formula	system	functional	Nb-F distance at the transition state (a bond that the reaction forms) [Å]	Nb-F distance at the transition state (a bond that the reaction breaks, shortest of 3) [Å]	Nb-F distance at the transition state (a bond that the reaction breaks, longest of 3) [Å]	lower bound on the transition state's imaginary frequency [cm-1]
Nb(110) whose terrace holds 7.3 F atoms per nm²	etch step *NbOF + *F → NbOF2(g) (the Nb is an adatom, and takes F from the terrace), periodic surface cell, 1.23 nm² in area	r²SCAN+rVV10	2.65	2.10	3.61	195